{"formula": "Nd2TcN3", "sg": "Immm, no. 71", "xc": "r²SCAN+rVV10", "remark": "4f moments left out", "largest atomic moment [μB]": 0.62, "magnetisation [T]": 0.00, "size of the spin polarisation at Fermi level [%]": 0.0, "lead of parallel spins over the best other order [meV per magnetic atom]": -48}
{"formula": "ThSnAs", "sg": "P4/nmm, no. 129", "xc": "r²SCAN+rVV10", "density [g/cm³]": 9.03, "energy above competing phases [meV/atom]": 43, "cohesive energy [eV/atom]": 5.32, "states at Fermi level [per eV per atom]": 0.58}
{"formula": "Hg2SnBr6", "sg": "P-1", "xc": "a learned potential, harmonic, on a structure that the potential relaxed and DFT didn't", "lowest optical phonon at Γ (negative if imaginary) by a learned potential [cm⁻¹]": 10, "highest phonon at Γ without the LO shift by a learned potential [cm⁻¹]": 241, "lowest phonon among the waves that double the cell (negative if imaginary) by a learned potential [cm⁻¹]": -20, "most imaginary phonon (negative, or 0 if there is none) by a learned potential [cm⁻¹]": -20, "top of the phonon spectrum by a learned potential [cm⁻¹]": 257}
{"formula": "RbOs2P2", "sg": "I4/mmm, no. 139", "xc": "DFT-r2SCAN", "resistivity at 300 K [μΩ cm]": 19.4}
{"formula": "ThMn2SiAs4", "sg": "I-42m, no. 121", "xc": "DFT-r2SCAN", "formation energy [eV per atom]": -0.59}
{"formula": "MgAlS4", "sg": "P-1, no. 2", "xc": "DFT-r2SCAN", "volume [Å³ per atom]": 18.0}
{"formula": "rhodium monoboride", "sg": "P63/mmc, no. 194", "xc": "r²SCAN+rVV10", "net magnetic moment [μB per atom]": 0.00}
{"formula": "Tl2SBr6", "sg": "Fm-3m", "xc": "r²SCAN+rVV10", "net magnetic moment [μB per atom]": 0.00}
{"formula": "Mn2F5", "sg": "P-1", "case": "temperature: 300", "xc": "r²SCAN+U", "remark": "without scattering by spins", "lattice thermal conductivity in its best direction at 300 K by the Boltzmann equation in r2SCAN+U [W/(m K)]": 3.18, "mean lattice thermal conductivity with one isotope of each element at 300 K by the Boltzmann equation in r2SCAN+U [W/(m K)]": 2.06, "lattice thermal conductivity along a at 300 K by the Boltzmann equation in r2SCAN+U [W/(m K)]": 2.58, "lattice thermal conductivity along b at 300 K by the Boltzmann equation in r2SCAN+U [W/(m K)]": 2.42, "lattice thermal conductivity along c at 300 K by the Boltzmann equation in r2SCAN+U [W/(m K)]": 1.91}
{"formula": "silicon diselenide", "sg": "I-42d, no. 122", "case": "gap: HSE06, wavelength: 589, thickness: 500", "xc": "r²SCAN+rVV10 with independent particles and HSE06's gap, at long wavelengths", "long-wave refractive index by independent particles": 2.50, "long-wave birefringence by independent particles": 0.086}
{"formula": "3R-copper indium oxide", "case": "temperature: 300", "xc": "Boltzmann equation in r²SCAN", "mean lattice thermal conductivity in r2SCAN at 300 K [W/(m K)]": 29.8}
{"formula": "magnesium orthogermanate", "sg": "Fd-3m, no. 227", "xc": "DD-r²SCANH with spin-orbit coupling", "excess of the least direct gap over the band gap by DD-r2SCANH [eV]": 0.00}